According to r2SCAN shifted to the HSE06 gap, Nd2OsO5 [I4/m] has a refractive index at 589 nm (across c) of 2.30 and a refractive index at 589 nm (along c) of 2.90.
At the r2SCAN+rVV10 shifted to the HSE06 gap level, PbLiFrS2 [C2/m, No. 12] shows a refractive index at 589 nm (at 24° from c) of 2.35, a refractive index at 589 nm (along b) of 2.41 and a refractive index at 589 nm (at 25° from a) of 2.43.
According to r2SCAN+U shifted to the HSE06 gap, PaNiCd2O6 [C2/m, No. 12] has a refractive index at 589 nm (at 48° from a) of 2.27, a refractive index at 589 nm (along b) of 2.47 and a refractive index at 589 nm (at 17° from c) of 2.53.
According to r2SCAN+rVV10 shifted to the HSE06 gap, C5H8LiNO4 [P1, No. 1] has a refractive index at 589 nm (at 27° from c) of 1.59, a refractive index at 589 nm (nearly perpendicular to the ac plane) of 1.62 and a refractive index at 589 nm (at 10° from a) of 1.66.
At the r2SCAN shifted to the HSE06 gap level, Ca7ZrN6 [Ibam] shows a refractive index at 589 nm (along a) of 2.55, a refractive index at 589 nm (along b) of 2.51 and a refractive index at 589 nm (along c) of 2.50.
At the r2SCAN shifted to the HSE06 gap level, GaCrS3 [Pnma] shows a refractive index at 589 nm (along a) of 2.65, a refractive index at 589 nm (along b) of 2.78 and a refractive index at 589 nm (along c) of 2.67.
At the r2SCAN+rVV10 shifted to the HSE06 gap level, Rb2Y2Te3Se [P3m1] shows a refractive index at 589 nm (across c) of 2.74 and a refractive index at 589 nm (along c) of 2.52.
At the r2SCAN+U shifted to the HSE06 gap level, TiRbF4 [P4/mbm, No. 127] shows a refractive index at 589 nm (across c) of 1.48 and a refractive index at 589 nm (along c) of 1.52.
According to r2SCAN shifted to the HSE06 gap, RbSn2(AsO4)3 [R-3c] has a refractive index at 589 nm (across c) of 1.70 and a refractive index at 589 nm (along c) of 1.72.
According to r2SCAN shifted to the HSE06 gap+SOC, Pb3BaTe4 [Cmmm, No. 65] has a refractive index at 589 nm (along a) of 4.54, a refractive index at 589 nm (along b) of 4.82 and a refractive index at 589 nm (along c) of 4.46.
According to r2SCAN+rVV10 shifted to the HSE06 gap, NH4NO3-II has a refractive index at 589 nm (across c) of 1.57 and a refractive index at 589 nm (along c) of 1.73. When it is measured, the refractive index is 1.509 (tetragonal, stable 84 to 125 C, at 589 nm, in the basal plane) and the refractive index is 1.585 (tetragonal, at 589 nm, greatest principal value).
According to r2SCAN+rVV10 shifted to the HSE06 gap, C6H13Cl2NO5 [P2_1, No. 4] has a refractive index at 589 nm (perpendicular to the ab plane) of 1.59, a refractive index at 589 nm (along b) of 1.63 and a refractive index at 589 nm (along a) of 1.65.